compound	symmetry	case	method	remark	result
niobium molybdenum telluride (Nb$_2$MoTe$_6$)	C2/m	atomically thin sheet, 1 layer	r²SCAN+D3(BJ)	-	density of states within about 0.2 eV of the Fermi level 0.307 states/eV per atom
indium gold antimonide (InAu$_2$Sb)	Pmmn	(100)-oriented surface, 8.7 Å film	PBEsol	-	density of states within about 0.2 eV of the Fermi level 0.334 states/eV per atom
Ba-Mg-Ag compound BaMgAg	P4/nmm	(100)-oriented surface, 9.4 Å film	r2SCAN	doubtful	density of states within about 0.2 eV of the Fermi level 0.618 states/eV per atom
Ir-Pt compound Ir$_2$Pt	Cmcm	(010)-oriented surface, 11.6 Å film	LDA	-	density of states within about 0.2 eV of the Fermi level 1.133 states/eV per atom
Nb6CN2	-	(10-10) film, about 9 Å thick (on the ordered crystal's own axes), with W for the outermost Nb	PBEsol	-	density of states within about 0.2 eV of the Fermi level 0.658 states/eV per atom
MnP-type PdGe (110) surface	-	6.1 Å film	HSE06	-	density of states within about 0.2 eV of the Fermi level 0.363 states/eV per atom
Pt-Ni-Al compound PtNiAl$_2$	Fm-3m	(110)-oriented surface, 8.4 Å film	HSE06	doubtful	density of states within about 0.2 eV of the Fermi level 0.306 states/eV per atom
WRu2Zn	P4/mmm	(110) surface, 4.3 Å film	r2SCAN	-	density of states within about 0.2 eV of the Fermi level 0.928 states/eV per atom
Sr-Pd-In compound SrPd$_2$In	R-3m	-	PBEsol	-	density of states within about 0.2 eV of the Fermi level 0.489 states/eV per atom; shear modulus (Hill average) 26.48 GPa; Young's modulus (Hill average) 68.37 GPa; elastic constant C11 133.3 GPa; elastic constant C12 63.21 GPa; elastic constant C13 22.07 GPa
Sc$_3$SiSe$_2$ (010) surface	C2/c	5.7 Å film	LDA	-	density of states within about 0.2 eV of the Fermi level 0.611 states/eV per atom
calcium niobium oxide (CaNbO$_3$)	R3c	(11-20)-oriented surface, 8.3 Å film	PBEsol	-	density of states within about 0.2 eV of the Fermi level 0.398 states/eV per atom
ordered LaGa$_{0.8}$Al$_{0.2}$ (101) surface	P4/mmm	14.6 Å film	HISS	-	density of states within about 0.2 eV of the Fermi level 0.469 states/eV per atom
La$_5$P$_4$S (100) surface	I4/mmm	8.4 Å film	r2SCAN	doubtful	density of states within about 0.2 eV of the Fermi level 0.345 states/eV per atom
Sc-Au-Zn-Al compound ScAuZnAl	-	film, in (110) orientation,, about 9 Å thick, with Li for the outermost Zn	r2SCAN	-	density of states within about 0.2 eV of the Fermi level 0.526 states/eV per atom
TaSe4	P4/mcc	(110) surface, 8.3 Å film	PBEsol	doubtful	density of states within about 0.2 eV of the Fermi level 0.409 states/eV per atom
calcium nickel antimonide (CaNi$_4$Sb$_2$)	P4$_2$/mnm	(100)-oriented surface, 7.5 Å film	r2SCAN	-	density of states within about 0.2 eV of the Fermi level 0.900 states/eV per atom